Relaxed structures from a DFT study of interstitial B at the threading edge (a-type) dislocation in SiC (P63mc)

They can include metastable forms and reference structures, such as a clean host or a free molecule. Learned potentials proposed many of the starting structures, and made any amorphous part.

The defect in the perfect supercell (BC240Si240, charge +1), relaxed in r2SCAN:
481
Lattice="15.3883 -15.992 0 15.3883 15.992 0 0 0 10.0766" pbc="T T T"
Si 13.808 -13.286 0.024
Si 15.38 -10.652 0.001
Si 12.297 -10.643 0.006
Si 7.694 -7.995 -0.001
Si 10.768 -7.989 0.001
Si 13.847 -7.991 0.001
Si 16.926 -7.996 -0.001
Si 12.312 -5.328 -0.001
Si 15.389 -5.33 -0.001
Si 16.926 -2.666 -0.001
Si 20 -2.667 0
Si 23.074 -2.667 0.001
Si 26.146 -2.664 0.001
Si 18.461 -0.001 0
Si 21.532 -0.001 0.002
Si 24.596 0.001 0.006
Si 27.642 0.014 0.024
Si 19.999 2.665 0
Si 23.07 2.667 0.004
Si 26.137 2.677 0.01
Si 21.54 5.33 0
Si 24.613 5.337 0.003
Si 30.62 0.09 0.118
C 13.842 -13.32 1.911
C 16.917 -13.342 1.883
C 12.305 -10.657 1.895
C 15.384 -10.663 1.889
C 18.464 -10.668 1.884
C 7.694 -7.996 1.888
C 10.771 -7.994 1.89
C 13.848 -7.996 1.889
C 16.926 -7.999 1.887
C 20.004 -8 1.886
C 6.16 -5.333 1.885
C 9.235 -5.33 1.887
C 12.312 -5.331 1.888
C 15.389 -5.332 1.888
C 18.465 -5.333 1.887
C 21.543 -5.333 1.887
C 24.622 -5.329 1.887
C 4.628 -2.671 1.878
C 7.7 -2.666 1.884
C 10.775 -2.665 1.886
C 13.851 -2.666 1.887
C 16.927 -2.667 1.888
C 20.003 -2.667 1.888
C 23.079 -2.666 1.889
C 26.158 -2.661 1.889
C 3.082 -0.002 1.882
C 6.164 -0.001 1.879
C 9.238 0.001 1.884
C 12.313 0 1.886
C 15.388 0 1.887
C 18.463 -0.001 1.888
C 21.538 -0.001 1.89
C 24.613 0 1.895
C 27.688 0.002 1.911
C 30.767 0.006 1.938
C 4.618 2.663 1.881
C 7.696 2.666 1.883
C 10.774 2.667 1.885
C 13.85 2.666 1.886
C 16.926 2.665 1.887
C 20.001 2.665 1.889
C 23.077 2.666 1.892
C 26.152 2.668 1.897
C 6.156 5.329 1.885
C 9.235 5.332 1.885
C 12.311 5.332 1.885
C 15.388 5.332 1.886
C 18.465 5.331 1.887
C 21.542 5.33 1.889
C 24.618 5.332 1.892
C 7.695 7.996 1.886
C 10.774 7.999 1.885
C 13.851 7.998 1.885
C 16.928 7.996 1.884
C 20.006 7.994 1.885
C 12.314 10.667 1.884
C 15.391 10.663 1.881
C 18.471 10.657 1.88
C 13.857 13.344 1.883
C 16.932 13.325 1.882
Si 13.842 -11.537 2.531
Si 16.925 -11.547 2.512
Si 9.232 -8.882 2.521
Si 12.308 -8.878 2.523
Si 15.387 -8.881 2.52
Si 18.465 -8.885 2.517
Si 21.545 -8.885 2.517
Si 7.698 -6.22 2.518
Si 10.773 -6.217 2.52
Si 13.85 -6.217 2.52
Si 16.927 -6.219 2.519
Si 20.003 -6.221 2.518
Si 23.081 -6.22 2.518
Si 6.166 -3.558 2.518
Si 9.239 -3.554 2.517
Si 12.313 -3.553 2.518
Si 15.389 -3.554 2.519
Si 18.464 -3.555 2.519
Si 21.539 -3.556 2.52
Si 24.616 -3.555 2.52
Si 1.554 -0.897 2.521
Si 4.635 -0.898 2.507
Si 7.705 -0.891 2.514
Si 10.777 -0.889 2.517
Si 13.851 -0.889 2.518
Si 16.925 -0.889 2.519
Si 19.999 -0.89 2.52
Si 23.073 -0.89 2.523
Si 26.144 -0.889 2.531
Si 3.084 1.778 2.509
Si 6.162 1.776 2.513
Si 9.238 1.777 2.515
Si 12.313 1.777 2.517
Si 15.388 1.776 2.518
Si 18.463 1.776 2.519
Si 21.537 1.776 2.522
Si 24.611 1.778 2.526
Si 27.684 1.785 2.536
Si 4.62 4.442 2.514
Si 7.697 4.443 2.515
Si 10.774 4.443 2.516
Si 13.85 4.442 2.517
Si 16.926 4.441 2.518
Si 20.002 4.441 2.519
Si 23.078 4.443 2.522
Si 26.153 4.448 2.526
Si 9.234 7.109 2.516
Si 12.312 7.108 2.516
Si 15.389 7.106 2.516
Si 18.467 7.106 2.517
Si 21.545 7.106 2.519
Si 10.771 9.774 2.516
Si 13.851 9.771 2.514
Si 16.932 9.77 2.514
Si 20.012 9.768 2.515
Si 12.307 12.438 2.512
Si 15.39 12.433 2.509
Si 18.484 12.429 2.507
Si 15.378 -14.198 2.555
Si 29.218 -0.888 2.555
C 13.847 -11.549 4.424
C 16.925 -11.55 4.407
C 9.233 -8.884 4.415
C 12.31 -8.883 4.417
C 15.387 -8.885 4.415
C 18.465 -8.887 4.412
C 21.545 -8.884 4.411
C 7.698 -6.22 4.412
C 10.774 -6.219 4.413
C 13.85 -6.22 4.414
C 16.927 -6.221 4.413
C 20.005 -6.221 4.413
C 23.083 -6.219 4.412
C 6.161 -3.556 4.412
C 9.238 -3.555 4.411
C 12.313 -3.554 4.412
C 15.389 -3.555 4.413
C 18.465 -3.556 4.413
C 21.542 -3.555 4.414
C 24.62 -3.553 4.414
C 1.553 -0.896 4.422
C 4.635 -0.896 4.395
C 7.704 -0.89 4.408
C 10.777 -0.889 4.411
C 13.851 -0.889 4.412
C 16.926 -0.89 4.413
C 20.002 -0.89 4.415
C 23.078 -0.889 4.417
C 26.157 -0.887 4.424
C 3.08 1.78 4.401
C 6.159 1.776 4.408
C 9.236 1.777 4.41
C 12.312 1.777 4.411
C 15.388 1.776 4.412
C 18.464 1.776 4.414
C 21.54 1.776 4.416
C 24.617 1.777 4.42
C 27.693 1.779 4.428
C 4.618 4.442 4.409
C 7.696 4.443 4.41
C 10.773 4.443 4.411
C 13.85 4.442 4.411
C 16.927 4.442 4.412
C 20.004 4.441 4.414
C 23.081 4.442 4.416
C 26.157 4.444 4.42
C 9.234 7.109 4.411
C 12.311 7.108 4.411
C 15.389 7.108 4.411
C 18.467 7.107 4.411
C 21.546 7.105 4.413
C 10.773 9.775 4.411
C 13.85 9.773 4.409
C 16.93 9.772 4.408
C 20.012 9.768 4.409
C 12.309 12.441 4.407
C 15.387 12.436 4.401
C 18.483 12.428 4.395
C 15.388 -14.225 4.455
C 29.245 -0.883 4.455
Si 16.936 -13.316 5.026
Si 12.304 -10.655 5.044
Si 15.386 -10.657 5.039
Si 18.469 -10.66 5.033
Si 7.694 -7.996 5.038
Si 10.77 -7.993 5.039
Si 13.848 -7.993 5.039
Si 16.927 -7.996 5.037
Si 20.006 -7.996 5.036
Si 6.161 -5.333 5.035
Si 9.236 -5.33 5.036
Si 12.312 -5.33 5.037
Si 15.389 -5.331 5.037
Si 18.465 -5.332 5.037
Si 21.542 -5.332 5.037
Si 24.62 -5.331 5.037
Si 4.626 -2.669 5.039
Si 7.701 -2.667 5.035
Si 10.776 -2.666 5.036
Si 13.851 -2.666 5.037
Si 16.927 -2.666 5.037
Si 20.002 -2.667 5.038
Si 23.077 -2.666 5.039
Si 26.154 -2.666 5.039
Si 3.115 0 5.003
Si 6.171 -0.002 5.029
Si 9.242 0 5.034
Si 12.314 0 5.035
Si 15.389 -0.001 5.037
Si 18.463 -0.001 5.038
Si 21.537 -0.001 5.04
Si 24.611 0.001 5.044
Si 4.626 2.669 5.03
Si 7.701 2.666 5.033
Si 10.775 2.666 5.035
Si 13.85 2.665 5.036
Si 16.925 2.664 5.037
Si 20 2.665 5.039
Si 23.075 2.666 5.042
Si 26.149 2.671 5.047
Si 6.16 5.333 5.034
Si 9.236 5.332 5.035
Si 12.312 5.33 5.035
Si 15.388 5.329 5.035
Si 18.465 5.329 5.037
Si 21.541 5.33 5.038
Si 24.616 5.334 5.041
Si 7.696 7.997 5.035
Si 10.773 7.996 5.035
Si 13.85 7.993 5.034
Si 16.929 7.992 5.034
Si 20.008 7.991 5.035
Si 12.311 10.658 5.033
Si 15.39 10.653 5.03
Si 18.476 10.651 5.03
Si 13.845 13.314 5.026
Si 16.947 13.296 5.003
Si 13.836 -13.32 5.054
Si 0.023 -0.013 5.073
Si 27.686 0.008 5.054
C 13.83 -13.31 6.941
C 16.93 -13.307 6.917
C 12.303 -10.652 6.931
C 15.386 -10.662 6.928
C 18.466 -10.661 6.924
C 7.694 -7.995 6.926
C 10.77 -7.992 6.927
C 13.849 -7.995 6.927
C 16.926 -7.998 6.926
C 20.005 -7.997 6.925
C 6.158 -5.33 6.923
C 9.235 -5.33 6.925
C 12.312 -5.33 6.926
C 15.389 -5.332 6.926
C 18.465 -5.333 6.926
C 21.543 -5.332 6.926
C 24.621 -5.329 6.926
C 4.603 -2.656 6.927
C 7.697 -2.666 6.922
C 10.775 -2.666 6.924
C 13.851 -2.666 6.925
C 16.927 -2.667 6.926
C 20.003 -2.667 6.926
C 23.079 -2.666 6.927
C 26.158 -2.664 6.928
C 3.148 0.009 6.875
C 6.179 -0.002 6.918
C 9.243 -0.001 6.922
C 12.315 0 6.924
C 15.389 -0.001 6.925
C 18.463 -0.001 6.926
C 21.537 -0.001 6.928
C 24.608 0.001 6.932
C 27.674 0.008 6.941
C 4.624 2.672 6.921
C 7.699 2.666 6.922
C 10.774 2.666 6.923
C 13.85 2.666 6.924
C 16.926 2.665 6.925
C 20.001 2.665 6.927
C 23.076 2.666 6.93
C 26.15 2.67 6.936
C 6.158 5.333 6.923
C 9.235 5.332 6.923
C 12.311 5.331 6.923
C 15.388 5.33 6.924
C 18.465 5.33 6.925
C 21.542 5.329 6.927
C 24.617 5.333 6.93
C 7.695 7.997 6.924
C 10.772 7.998 6.924
C 13.849 7.994 6.923
C 16.929 7.994 6.923
C 20.009 7.99 6.923
C 18.48 10.644 6.918
C 12.309 10.661 6.924
C 15.387 10.653 6.921
C 13.833 13.315 6.917
C 16.955 13.263 6.875
C 30.75 0.016 7.052
Si 1.676 0.925 7.464
Si 4.662 0.895 7.542
Si 16.944 11.509 7.542
Si 15.425 14.079 7.464
Si 12.29 -12.419 7.568
Si 15.373 -12.43 7.559
Si 18.479 -12.429 7.554
Si 10.763 -9.764 7.561
Si 13.844 -9.767 7.56
Si 16.926 -9.771 7.557
Si 20.008 -9.772 7.554
Si 9.232 -7.104 7.557
Si 12.309 -7.104 7.558
Si 15.388 -7.106 7.558
Si 18.466 -7.108 7.557
Si 21.544 -7.108 7.556
Si 4.621 -4.439 7.55
Si 7.698 -4.442 7.554
Si 10.774 -4.441 7.556
Si 13.851 -4.442 7.557
Si 16.927 -4.443 7.557
Si 20.003 -4.443 7.557
Si 23.079 -4.443 7.557
Si 26.157 -4.442 7.556
Si 3.034 -1.751 7.561
Si 6.157 -1.781 7.55
Si 9.238 -1.777 7.554
Si 12.314 -1.777 7.556
Si 15.389 -1.777 7.557
Si 18.463 -1.778 7.558
Si 21.538 -1.778 7.559
Si 24.612 -1.776 7.56
Si 27.683 -1.768 7.559
Si 7.712 0.888 7.552
Si 10.78 0.889 7.554
Si 13.852 0.888 7.556
Si 16.925 0.888 7.557
Si 19.998 0.888 7.559
Si 23.068 0.89 7.562
Si 26.131 0.895 7.568
Si 29.173 0.925 7.582
Si 6.165 3.559 7.553
Si 9.238 3.556 7.554
Si 12.313 3.554 7.555
Si 15.388 3.553 7.556
Si 18.463 3.553 7.557
Si 21.537 3.554 7.559
Si 24.608 3.56 7.563
Si 7.698 6.221 7.555
Si 10.774 6.22 7.555
Si 13.849 6.217 7.555
Si 16.927 6.216 7.555
Si 20.005 6.215 7.556
Si 23.078 6.221 7.559
Si 9.233 8.885 7.556
Si 12.311 8.882 7.554
Si 15.388 8.875 7.553
Si 18.474 8.872 7.553
Si 21.545 8.884 7.555
Si 13.847 11.534 7.554
B 0.74 -0.427 8.542
C 19.998 -9.785 9.449
C 4.625 -4.45 9.445
C 7.698 -4.443 9.449
C 6.169 -1.779 9.445
C 9.24 -1.776 9.449
C 1.522 0.81 9.412
C 4.632 0.883 9.44
C 7.705 0.89 9.446
C 10.777 0.89 9.449
C 6.152 3.552 9.447
C 9.235 3.557 9.449
C 12.311 3.556 9.45
C 7.693 6.219 9.449
C 10.774 6.225 9.449
C 13.849 6.223 9.449
C 16.925 6.22 9.45
C 12.317 8.897 9.449
C 15.388 8.89 9.448
C 18.47 8.878 9.447
C 21.545 8.882 9.45
C 16.939 11.541 9.44
C 15.447 14.268 9.412
C 18.442 -12.471 9.45
C 12.284 -12.418 9.463
C 15.361 -12.439 9.452
C 10.762 -9.764 9.456
C 13.843 -9.771 9.454
C 16.923 -9.779 9.452
C 9.231 -7.105 9.452
C 12.309 -7.106 9.453
C 15.388 -7.109 9.452
C 18.465 -7.112 9.451
C 21.541 -7.112 9.451
C 10.774 -4.442 9.451
C 13.851 -4.443 9.451
C 16.927 -4.444 9.452
C 20.004 -4.445 9.452
C 23.081 -4.443 9.452
C 26.161 -4.436 9.451
C 3.105 -1.792 9.453
C 12.314 -1.776 9.45
C 15.389 -1.777 9.451
C 18.464 -1.778 9.452
C 21.539 -1.778 9.453
C 24.614 -1.774 9.454
C 27.685 -1.754 9.452
C 13.851 0.89 9.45
C 16.925 0.889 9.451
C 19.998 0.889 9.453
C 23.068 0.89 9.456
C 26.127 0.899 9.463
C 29.153 0.936 9.482
C 15.387 3.555 9.45
C 18.462 3.554 9.451
C 21.537 3.554 9.454
C 24.608 3.56 9.457
C 20.003 6.217 9.451
C 23.078 6.221 9.453
C 9.234 8.887 9.45
C 13.865 11.588 9.45
Si 16.88 -13.332 10.07
Si 18.457 -10.672 10.075
Si 20.001 -8.001 10.074
Si 6.163 -5.336 10.072
Si 9.236 -5.329 10.075
Si 18.465 -5.332 10.075
Si 21.54 -5.334 10.075
Si 24.619 -5.33 10.075
Si 4.645 -2.68 10.068
Si 7.705 -2.667 10.071
Si 10.777 -2.665 10.074
Si 13.852 -2.665 10.075
Si 3.12 -0.028 10.075
Si 6.175 -0.005 10.069
Si 9.243 0 10.072
Si 12.315 0 10.074
Si 15.388 0 10.075
Si 4.619 2.658 10.071
Si 7.698 2.666 10.072
Si 10.775 2.666 10.073
Si 13.85 2.666 10.074
Si 16.925 2.665 10.075
Si 6.156 5.329 10.073
Si 9.235 5.333 10.073
Si 12.312 5.332 10.073
Si 15.388 5.331 10.074
Si 18.464 5.33 10.075
Si 7.694 7.996 10.074
Si 10.774 8.001 10.073
Si 13.851 7.998 10.073
Si 16.928 7.995 10.072
Si 20.008 7.991 10.074
Si 18.48 10.649 10.069
Si 12.314 10.674 10.074
Si 15.395 10.664 10.071
Si 16.973 13.305 10.075
Si 13.83 13.37 10.07

The defect in the perfect supercell (BC240Si240, charge +2, net moment 1 μB), relaxed in r2SCAN:
481
Lattice="15.3883 -15.992 0 15.3883 15.992 0 0 0 10.0766" pbc="T T T"
Si 15.408 -15.967 0.004
Si 13.846 -13.325 0
Si 16.933 -13.318 0
Si 12.311 -10.659 -0.001
Si 15.387 -10.661 -0.001
Si 18.468 -10.658 -0.001
Si 7.695 -7.997 -0.001
Si 10.772 -7.996 -0.001
Si 13.849 -7.996 -0.001
Si 16.926 -7.997 -0.001
Si 20.004 -7.996 -0.001
Si 23.081 -7.993 0
Si 6.155 -5.332 -0.001
Si 9.233 -5.332 -0.001
Si 12.311 -5.332 -0.001
Si 15.388 -5.332 -0.001
Si 18.466 -5.332 -0.001
Si 21.544 -5.333 0
Si 24.61 -5.336 0.019
Si 4.627 -2.665 0
Si 7.698 -2.667 0
Si 10.773 -2.668 0
Si 13.848 -2.668 0
Si 16.923 -2.667 0
Si 19.994 -2.665 0
Si 23.051 -2.659 0.004
Si 3.088 0.006 0.001
Si 6.16 0 0
Si 9.235 -0.003 0
Si 12.311 -0.003 0
Si 15.386 -0.003 0
Si 18.461 0 0
Si 21.533 0.006 0.001
Si 24.601 0.025 0.004
Si 27.699 0.013 0.019
Si 4.621 2.669 0
Si 7.695 2.663 0
Si 10.772 2.66 0
Si 13.85 2.66 0
Si 16.926 2.663 0
Si 20 2.669 0
Si 23.076 2.674 0
Si 26.163 2.667 0
Si 6.157 5.334 0
Si 9.23 5.322 0
Si 12.311 5.319 0.001
Si 15.391 5.322 0
Si 18.465 5.333 0
Si 21.542 5.334 -0.001
Si 24.623 5.331 -0.001
Si 10.761 7.968 0.005
Si 13.86 7.968 0.005
Si 16.929 7.999 0
Si 20.006 7.996 -0.001
Si 15.4 10.656 0.019
Si 18.465 10.659 0
Si 16.958 13.333 0.004
Si 26.037 -2.593 0.09
Si 12.311 10.52 0.09
Si 13.973 13.398 0.09
C 13.85 -13.33 1.887
C 16.931 -13.324 1.888
C 12.311 -10.664 1.888
C 15.389 -10.663 1.888
C 18.469 -10.66 1.888
C 7.693 -7.997 1.888
C 10.771 -7.998 1.888
C 13.85 -7.998 1.888
C 16.928 -7.997 1.888
C 20.008 -7.994 1.888
C 6.154 -5.331 1.888
C 9.232 -5.332 1.888
C 12.311 -5.332 1.888
C 15.389 -5.332 1.888
C 18.468 -5.331 1.888
C 21.547 -5.328 1.887
C 24.633 -5.323 1.888
C 4.619 -2.664 1.888
C 7.695 -2.666 1.888
C 10.772 -2.667 1.888
C 13.849 -2.667 1.888
C 16.926 -2.666 1.888
C 20.002 -2.664 1.888
C 23.077 -2.662 1.889
C 26.15 -2.658 1.917
C 0.005 0.004 1.889
C 3.082 0.002 1.888
C 6.157 0 1.888
C 9.234 -0.001 1.888
C 12.311 -0.002 1.888
C 15.387 -0.001 1.888
C 18.464 0 1.888
C 21.54 0.002 1.888
C 24.616 0.004 1.889
C 27.699 -0.012 1.888
C 4.62 2.667 1.888
C 7.695 2.665 1.888
C 10.772 2.663 1.888
C 13.849 2.663 1.888
C 16.926 2.665 1.888
C 20.002 2.667 1.888
C 23.079 2.668 1.888
C 26.16 2.661 1.887
C 6.158 5.333 1.888
C 9.234 5.328 1.888
C 12.311 5.327 1.888
C 15.388 5.328 1.888
C 18.463 5.333 1.888
C 21.541 5.332 1.888
C 24.621 5.329 1.888
C 7.699 7.999 1.887
C 10.772 7.991 1.889
C 13.849 7.991 1.889
C 16.923 7.999 1.887
C 20.002 7.998 1.888
C 12.311 10.65 1.917
C 15.377 10.669 1.888
C 18.462 10.664 1.887
C 13.86 13.334 1.917
C 16.932 13.33 1.889
Si 15.395 -14.204 2.521
Si 13.85 -11.545 2.519
Si 16.93 -11.545 2.52
Si 9.233 -8.883 2.519
Si 12.311 -8.883 2.519
Si 15.388 -8.883 2.519
Si 18.466 -8.883 2.519
Si 21.542 -8.886 2.519
Si 7.696 -6.22 2.519
Si 10.772 -6.22 2.519
Si 13.849 -6.22 2.519
Si 16.925 -6.22 2.519
Si 20.001 -6.22 2.519
Si 23.073 -6.224 2.519
Si 6.161 -3.554 2.52
Si 9.235 -3.555 2.519
Si 12.311 -3.556 2.519
Si 15.386 -3.555 2.519
Si 18.46 -3.554 2.52
Si 21.531 -3.553 2.522
Si 24.595 -3.554 2.536
Si 1.551 -0.881 2.523
Si 4.624 -0.887 2.52
Si 7.698 -0.89 2.52
Si 10.773 -0.891 2.52
Si 13.848 -0.891 2.52
Si 16.924 -0.89 2.52
Si 19.997 -0.887 2.52
Si 23.07 -0.881 2.523
Si 26.148 -0.864 2.536
Si 29.25 -0.864 2.536
Si 3.084 1.782 2.52
Si 6.158 1.777 2.52
Si 9.234 1.773 2.52
Si 12.311 1.772 2.52
Si 15.387 1.773 2.52
Si 18.463 1.776 2.52
Si 21.538 1.782 2.52
Si 24.614 1.788 2.521
Si 27.699 1.789 2.519
Si 4.618 4.444 2.519
Si 7.693 4.438 2.52
Si 10.771 4.435 2.52
Si 13.85 4.435 2.52
Si 16.928 4.438 2.52
Si 20.003 4.444 2.519
Si 23.08 4.447 2.52
Si 26.159 4.447 2.519
Si 9.228 7.097 2.522
Si 12.311 7.094 2.523
Si 15.393 7.097 2.522
Si 18.468 7.106 2.519
Si 21.544 7.109 2.519
Si 10.758 9.752 2.537
Si 13.863 9.752 2.537
Si 16.937 9.768 2.519
Si 20.009 9.772 2.519
Si 12.311 12.439 2.527
Si 15.415 12.438 2.537
Si 18.479 12.439 2.522
C 15.391 -14.212 4.414
C 13.85 -11.551 4.413
C 16.929 -11.548 4.414
C 9.232 -8.885 4.413
C 12.311 -8.886 4.414
C 15.389 -8.885 4.413
C 18.468 -8.883 4.414
C 21.546 -8.883 4.414
C 7.693 -6.22 4.413
C 10.771 -6.221 4.414
C 13.85 -6.221 4.414
C 16.928 -6.22 4.414
C 20.007 -6.218 4.414
C 23.084 -6.218 4.412
C 6.157 -3.554 4.414
C 9.233 -3.555 4.414
C 12.311 -3.556 4.414
C 15.388 -3.555 4.414
C 18.465 -3.554 4.414
C 21.541 -3.553 4.414
C 24.614 -3.554 4.416
C 1.542 -0.886 4.415
C 4.619 -0.888 4.414
C 7.695 -0.889 4.414
C 10.772 -0.89 4.414
C 13.849 -0.89 4.414
C 16.926 -0.889 4.414
C 20.003 -0.888 4.414
C 23.08 -0.886 4.415
C 26.158 -0.881 4.415
C 29.24 -0.881 4.415
C 3.08 1.779 4.414
C 6.157 1.777 4.414
C 9.233 1.775 4.414
C 12.311 1.775 4.414
C 15.388 1.775 4.414
C 18.465 1.777 4.414
C 21.541 1.779 4.414
C 24.619 1.78 4.414
C 27.699 1.776 4.412
C 4.619 4.444 4.414
C 7.695 4.441 4.414
C 10.772 4.44 4.414
C 13.849 4.44 4.414
C 16.927 4.441 4.414
C 20.003 4.444 4.414
C 23.08 4.444 4.414
C 26.16 4.441 4.413
C 9.233 7.105 4.414
C 12.311 7.105 4.415
C 15.389 7.105 4.414
C 18.463 7.109 4.414
C 21.541 7.109 4.414
C 10.767 9.768 4.416
C 13.854 9.768 4.416
C 16.926 9.774 4.412
C 20.003 9.774 4.414
C 12.311 12.439 4.41
C 15.395 12.438 4.416
C 18.469 12.439 4.414
Si 13.853 -13.322 5.037
Si 16.934 -13.321 5.037
Si 12.311 -10.659 5.037
Si 15.39 -10.659 5.038
Si 18.469 -10.659 5.038
Si 7.694 -7.995 5.038
Si 10.772 -7.996 5.038
Si 13.85 -7.995 5.038
Si 16.927 -7.995 5.038
Si 20.005 -7.996 5.037
Si 6.158 -5.33 5.038
Si 9.234 -5.331 5.038
Si 12.311 -5.332 5.038
Si 15.387 -5.331 5.038
Si 18.463 -5.33 5.038
Si 21.539 -5.33 5.037
Si 24.614 -5.334 5.034
Si 4.625 -2.663 5.037
Si 7.698 -2.666 5.038
Si 10.773 -2.667 5.038
Si 13.848 -2.667 5.038
Si 16.923 -2.666 5.038
Si 19.996 -2.663 5.037
Si 23.069 -2.66 5.037
Si 26.148 -2.658 5.018
Si 0.011 0.01 5.037
Si 3.087 0.005 5.038
Si 6.161 0 5.038
Si 9.235 -0.003 5.038
Si 12.311 -0.004 5.038
Si 15.386 -0.003 5.038
Si 18.461 0 5.038
Si 21.534 0.005 5.038
Si 24.61 0.01 5.037
Si 27.699 0.009 5.034
Si 4.622 2.667 5.038
Si 7.696 2.662 5.038
Si 10.772 2.66 5.038
Si 13.849 2.66 5.038
Si 16.925 2.662 5.038
Si 20 2.667 5.038
Si 23.076 2.671 5.037
Si 26.157 2.67 5.037
Si 6.157 5.33 5.038
Si 9.233 5.323 5.038
Si 12.311 5.321 5.038
Si 15.389 5.323 5.038
Si 18.464 5.33 5.038
Si 21.541 5.333 5.038
Si 24.619 5.333 5.038
Si 7.693 7.992 5.037
Si 10.769 7.983 5.038
Si 13.852 7.983 5.037
Si 16.928 7.992 5.037
Si 20.005 7.996 5.037
Si 12.311 10.649 5.018
Si 15.396 10.658 5.034
Si 18.471 10.662 5.037
Si 13.861 13.334 5.018
Si 16.941 13.332 5.037
C 13.85 -13.33 6.927
C 16.93 -13.324 6.926
C 12.311 -10.664 6.926
C 15.389 -10.663 6.926
C 18.468 -10.66 6.926
C 7.693 -7.997 6.926
C 10.771 -7.998 6.926
C 13.85 -7.998 6.926
C 16.928 -7.997 6.926
C 20.008 -7.994 6.926
C 6.154 -5.331 6.926
C 9.232 -5.332 6.926
C 12.311 -5.333 6.926
C 15.389 -5.332 6.926
C 18.468 -5.331 6.926
C 21.548 -5.328 6.927
C 24.624 -5.328 6.925
C 4.619 -2.665 6.926
C 7.695 -2.666 6.926
C 10.772 -2.667 6.926
C 13.849 -2.667 6.926
C 16.926 -2.666 6.926
C 20.002 -2.665 6.926
C 23.077 -2.663 6.926
C 26.144 -2.655 6.902
C 0.005 0.004 6.926
C 3.081 0.002 6.927
C 6.157 0 6.926
C 9.234 -0.001 6.926
C 12.311 -0.002 6.926
C 15.388 -0.001 6.926
C 18.464 0 6.926
C 21.54 0.002 6.927
C 24.617 0.005 6.926
C 27.699 -0.002 6.924
C 4.619 2.667 6.926
C 7.695 2.665 6.926
C 10.772 2.663 6.926
C 13.849 2.663 6.926
C 16.926 2.665 6.926
C 20.002 2.667 6.926
C 23.08 2.668 6.926
C 26.16 2.661 6.927
C 6.158 5.333 6.927
C 9.233 5.329 6.926
C 12.311 5.328 6.927
C 15.388 5.329 6.926
C 18.463 5.333 6.926
C 21.541 5.332 6.926
C 24.621 5.329 6.926
C 7.698 7.999 6.927
C 10.771 7.991 6.927
C 13.851 7.991 6.927
C 16.923 7.999 6.927
C 20.002 7.998 6.926
C 12.311 10.643 6.903
C 15.386 10.664 6.925
C 18.462 10.664 6.927
C 13.866 13.337 6.903
C 16.933 13.329 6.927
Si 23.08 -4.439 7.55
Si 26.172 -4.435 7.491
Si 24.605 -1.767 7.538
Si 27.699 -1.789 7.49
Si 26.157 0.89 7.549
Si 29.241 0.89 7.549
Si 9.235 8.882 7.55
Si 12.311 8.866 7.538
Si 15.387 8.882 7.55
Si 13.838 11.557 7.491
Si 16.93 11.553 7.55
Si 15.405 14.225 7.538
Si 12.311 -12.436 7.556
Si 15.391 -12.436 7.556
Si 18.471 -12.434 7.557
Si 10.771 -9.772 7.557
Si 13.85 -9.772 7.557
Si 16.928 -9.772 7.557
Si 20.006 -9.772 7.557
Si 9.233 -7.108 7.557
Si 12.311 -7.108 7.557
Si 15.388 -7.108 7.557
Si 18.465 -7.107 7.557
Si 21.543 -7.108 7.556
Si 4.62 -4.441 7.556
Si 7.696 -4.443 7.557
Si 10.772 -4.444 7.558
Si 13.849 -4.444 7.558
Si 16.925 -4.443 7.557
Si 20.002 -4.441 7.556
Si 3.09 -1.772 7.555
Si 6.162 -1.776 7.557
Si 9.236 -1.779 7.558
Si 12.311 -1.78 7.558
Si 15.386 -1.779 7.558
Si 18.459 -1.776 7.557
Si 21.531 -1.772 7.555
Si 1.55 0.897 7.555
Si 4.624 0.892 7.557
Si 7.698 0.887 7.558
Si 10.773 0.884 7.558
Si 13.848 0.884 7.558
Si 16.924 0.887 7.558
Si 19.997 0.892 7.557
Si 23.072 0.897 7.555
Si 9.234 3.548 7.557
Si 12.311 3.546 7.557
Si 15.388 3.548 7.557
Si 6.159 3.554 7.557
Si 18.462 3.554 7.557
Si 21.538 3.558 7.557
Si 24.618 3.556 7.556
Si 7.696 6.217 7.556
Si 10.77 6.207 7.555
Si 13.851 6.207 7.555
Si 16.926 6.217 7.556
Si 20.003 6.22 7.557
Si 23.081 6.22 7.557
Si 18.467 8.884 7.556
Si 21.544 8.884 7.557
B 12.311 12.439 9.197
C 23.11 -4.433 9.45
C 26.267 -4.38 9.429
C 27.699 -1.899 9.428
C 24.589 -1.758 9.443
C 26.166 0.86 9.45
C 29.232 0.86 9.45
C 12.311 8.849 9.443
C 9.255 8.905 9.45
C 15.367 8.905 9.45
C 13.743 11.612 9.429
C 16.899 11.559 9.45
C 15.42 14.234 9.443
C 12.311 -12.445 9.451
C 15.386 -12.447 9.451
C 18.469 -12.435 9.452
C 10.772 -9.777 9.452
C 13.849 -9.777 9.452
C 16.927 -9.776 9.452
C 20.008 -9.77 9.452
C 9.232 -7.109 9.452
C 12.311 -7.11 9.452
C 15.389 -7.11 9.452
C 18.469 -7.108 9.452
C 21.55 -7.104 9.451
C 4.607 -4.441 9.451
C 7.691 -4.443 9.452
C 10.771 -4.444 9.452
C 13.85 -4.444 9.452
C 16.93 -4.443 9.452
C 20.014 -4.441 9.451
C 3.086 -1.773 9.451
C 6.158 -1.777 9.452
C 9.234 -1.778 9.452
C 12.311 -1.779 9.452
C 15.387 -1.778 9.452
C 18.463 -1.777 9.452
C 21.535 -1.773 9.451
C 1.546 0.894 9.451
C 4.621 0.891 9.452
C 7.696 0.888 9.452
C 10.772 0.887 9.452
C 13.849 0.887 9.452
C 16.926 0.888 9.452
C 20.001 0.891 9.452
C 23.075 0.895 9.451
C 24.624 3.545 9.451
C 6.159 3.558 9.452
C 9.233 3.552 9.452
C 12.311 3.551 9.452
C 15.388 3.552 9.452
C 18.462 3.558 9.452
C 21.54 3.556 9.452
C 7.702 6.227 9.451
C 10.771 6.212 9.451
C 13.851 6.212 9.451
C 16.92 6.227 9.451
C 20.001 6.222 9.452
C 23.082 6.216 9.452
C 18.46 8.888 9.451
C 21.541 8.884 9.452
